DFT results

According to HSE06, interstitial oxygen in amorphous gallium zinc oxide (Ga:Zn = 1:2) (at a site where it rests at charge 0 as a peroxide ion, with O bonded to Zn at 1.97 Å, Ga at 2.21 Å, Zn at 2.24 Å, and O bonded to Zn at 1.93 Å, Zn at 2.00 Å) (remark: a learned potential made the glass; not checked against measurements, and a related check on crystals missed; one site in one model; includes a lasting rearrangement of the glass) has a (2-/0) defect level above the top of the valence band of 1.22 eV.
At the HSE06 on r2SCAN+rVV10 geometries level, Na+B co-substituted ZnO in the zinc blende structure (cation site fractions: Na 4.17%, B 4.17%) (stress-free, one quasi-random Zn44Na2B2O48 cell) (remark: not checked against measurements) shows an energy relative to the wurtzite phase of 29.3 meV per formula unit.
At the r2SCAN molecular dynamics level, one impact of a neutral 5 eV Cl atom on reconstructed bare β-Si3N4(0001) (incident along the normal, aimed at a point 0.1 Å from the highest Si atom, on a line that passes 0.10 Å from Si 0.6 Å below the top and 1.66 Å from N at the top, slab at 0 K, depths below the host's highest atom, negative above it) (remark: one trajectory, not a mean) shows a distance from the impinging particle to its closest neighbor after 1.3 fs of simulation time of 3.59 angstrom, a distance from the impinging particle to its closest neighbor after 13 fs of simulation time of 3.05 angstrom, a distance from the impinging particle to its closest neighbor after 24.4 fs of simulation time of 2.48 angstrom, a distance from the impinging particle to its closest neighbor after 36 fs of simulation time of 1.79 angstrom, a distance from the impinging particle to its closest neighbor after 40.4 fs of simulation time of 1.66 angstrom and a distance from the impinging particle to its closest neighbor after 76.9 fs of simulation time of 2.38 angstrom.
At the r²SCAN level, a Ga atom (bonded to 5 O; 2.63 Å from the defect) at interstitial H (charge +1; as a hydroxyl; nearest metals Ga at 2.5 Å, Ga at 2.6 Å, Ga at 2.6 Å, Ga at 3.1 Å and Ga at 3.2 Å) in amorphous In-Ga-Zn oxide (In:Ga:Zn = 1:4:1) (remark: such values missed their lab check; a learned potential made the glass) shows a ⁷¹Ga quadrupolar coupling constant C_Q of 22.0 MHz and a quadrupolar asymmetry parameter ηQ of 0.27.
According to transition-state theory on rev-vdW-DF2//r2SCAN+rVV10, the etch step (*Ge)3GeF + H2O(g) + H2O(g) → (*Ge)3Ge(OH) + HF(g) + H2O(g) (H2O replacing F, with a second H2O as the proton's relay) on F-terminated Ge(111) with one F per top-layer Ge atom (1.25 nm² cell) (remark: r2SCAN+rVV10 missed its lab check on barriers; the products lie above the transition state) has a log10 of the rate constant (s⁻¹) from the adsorbed state at 25 °C of 10.5, a log10 of the rate constant (s⁻¹) from the adsorbed state at 250 °C of 11.4 and a log10 of the rate constant (s⁻¹) from the adsorbed state at 600 °C of 12.0.
At the PBEsol on HSE06 geometries level, a substitutional Hf impurity at the Al site next to a substitutional Ti impurity at the Al site (HfAl–TiAl) in w-AlN (charge +1, spin 1/2, about Cs symmetry, nucleus: Al with 4 N at 1.88 to 1.93 Å, 2.99 Å from the atom with the most spin) shows a quadrupole coupling constant CQ(²⁷Al) of 4.24 MHz and a ∫(ρ↑ − ρ↓) dV over the atom's Voronoi cell of 0.011 electrons.
According to r²SCAN, a Ga atom (bonded to 4 O; 3.75 Å from the defect) at an O vacancy holding one H (charge -1; as H on metal; the missing O was bonded to 2 Ga and 1 Zn; nearest metals Zn at 1.7 Å, Ga at 1.7 Å, Ga at 2.1 Å, Zn at 3.4 Å and Ga at 3.5 Å) in amorphous gallium-zinc oxide (1:1 Ga:Zn) (remark: such values missed their lab check; a learned potential made the glass; metals trap two of the electrons; the sign means little, as η is near 1) has a ⁷¹Ga quadrupolar coupling constant C_Q of 21.0 MHz and a quadrupolar asymmetry parameter ηQ of 0.91.
According to HSE06, a substitutional Hg impurity at the Ti site (HgTi) in rutile TiO2 in P42/mnm, No. 136 (net spin 0 μB at charge +2 and 1 μB at charge +1) (remark: one charge is never the lowest (negative U); depends on the cell's size; such barriers missed their lab check, and real ones can be far lower) has a classical electron-capture energy barrier from the crossing of the configuration-coordinate curves, initial charge +2 of 0.46 eV and a Marcus barrier height for electron trapping at the defect with charge +2 of 0.56 eV.
According to r²SCAN, Ni on Hf's site in HfSiO4 in I41/amd (net spin 3 μB at charge +1 and 2 μB at charge 0) (remark: the spin is unsure; from an extrapolated curve; such barriers missed their lab check, and real ones can be far lower) has a classical thermal barrier for hole capture from the 1D configuration-coordinate model, starting charge state 0 of 0.00 eV and a Marcus activation energy for hole capture by the defect in charge state 0 of 0.01 eV.
According to RPBE//rev-vdW-DF2, the reaction IrF* → Ir* + F* on Si-terminated IrSi(011) (axes b < a < c) precovered with 5.1 F per nm² (1.57 nm² cell) (remark: the surface itself rearranges; the clean surface's value is doubtful) has an ETS(covered) − ETS(clean), both relative to the gas phase of 0.54 eV.
At the r2SCAN+rVV10//rev-vdW-DF2 level, *SiH(CH3)3 → *SiH(CH3)2 + *CH3 on Ir(111) (CH3 precoverage 7.8 nm⁻²) (1.03 nm² cell) (remark: the same calculation in rev-vdW-DF2 missed its lab check on clean surfaces' barriers; only an estimate, as no saddle converged) shows an activation barrier relative to the adsorbed reactant of 2.78 eV, a transition-state energy referenced to the vapour-phase reactant of 2.44 eV and an ETS(covered) − ETS(clean), both relative to the gas phase of 1.99 eV.
At the r2SCAN on r2SCAN+rVV10 geometries level, a surface Ga atom (bonded to 3 O, and to Mo of the adsorbate; level with the adsorbate-free surface's top heavy atom) beside intact adsorbed Mo(CO)6 on bare β-Ga2O3(010) (coverage 0.73 per nm²) (remark: the surface is metastable, as it has a lower form) shows an atoms-in-molecules (AIM) charge on Ga in the ground state of 1.63 e and a final-state Bader charge of Ga, including the core-hole charge of 1.80 e.